We ran r2SCAN+rVV10 on BeIn2I4 in P2_1 and found that its magnetic moment per atom is 0.0 μ_B/atom.

When hydroromarchite (Sn3O2(OH)2) is calculated with r2SCAN+rVV10, the magnetic moment per atom is 0.0 μ_B/atom.

When ordered Cs2TeSe1.5S0.5 in P1 is calculated with r2SCAN+rVV10, the magnetic moment per atom is 0.0 μ_B/atom.

We ran r2SCAN+rVV10 on Li2BrO2(ClO2) in Cm and found that its magnetic moment per atom is 0.0 μ_B/atom.